compound, system, theory, remark, result
polar orthorhombic (Pca21) Hf0.5Zr0.5O2 with Si on 6.25% of the cation sites, "(001) film at -2% biaxial strain, one quasi-random Hf15Zr15Si2O64 cell", r²SCAN+rVV10, -, CN_eff(Si) 4.9; mean Si bond length 1.738 Å; CN_eff(Hf) 6.5; mean Hf bond length 2.108 Å; CN_eff(Zr) 6.6; mean Zr bond length 2.121 Å
polar orthorhombic (Pca21) HfO2 with Si on 6.25% of the cation sites, "(111) film at +2% biaxial strain, one quasi-random Hf30Si2O64 cell", r²SCAN+rVV10, the polar phase is strongly distorted, CN_eff(Si) 5.0; mean Si bond length 1.784 Å; CN_eff(Hf) 6.3; mean Hf bond length 2.116 Å; CN_eff(O) 3.0; mean O bond length 2.079 Å
Pca2₁ ZrO2 with 6.25% Si on the cation sites, "+2% biaxial strain relative to the polar phase's (001) plane, lowest-energy orientation for this phase, one Zr30Si2O64 SQS cell", r²SCAN+rVV10, the best-oriented polar phase is strongly distorted, CN_eff(Si) 4.5; mean Si bond length 1.719 Å; CN_eff(Zr) 6.2; mean Zr bond length 2.132 Å; CN_eff(O) 2.9; mean O bond length 2.083 Å
Si-substituted anatase TiO2 (1 Si on Ti sites per 8 formula units), "coherently strained (001) film, biaxial ε∥ = +2%, P-42m symmetry", r²SCAN+rVV10, not checked against measurements, CN_eff(Si) 5.9; largest silicon shift from the ideal position 0.00 Å; largest oxygen shift from the ideal position 0.16 Å
non-polar orthorhombic (Pbcn) HfO2 with Si on 3.12% of the cation sites and uncompensated vacancies on 1.56% of the O sites, "stress-free, one quasi-random Hf31SiO63 cell", r²SCAN+rVV10, -, CN_eff(Si) 3.0; mean Si bond length 1.761 Å; CN_eff(Hf) 5.8; mean Hf bond length 2.077 Å; CN_eff(O) 2.8; mean O bond length 2.065 Å
"antipolar orthorhombic (Pbca) ZrO2 with Si on 12.5% of the cation sites, with the dopants filling adjacent cation planes in turn, normal to the polar phase's b axis", "stress-free, Zr28Si4O64 cell", r²SCAN+rVV10, -, CN_eff(Si) 4.3; mean Si bond length 1.702 Å; CN_eff(Zr) 6.6; mean Zr bond length 2.143 Å; CN_eff(O) 2.8; mean O bond length 2.035 Å